LuNi7O12 (Im-3)
functional: r2SCAN+U
volume: 9.2 Å³ per atom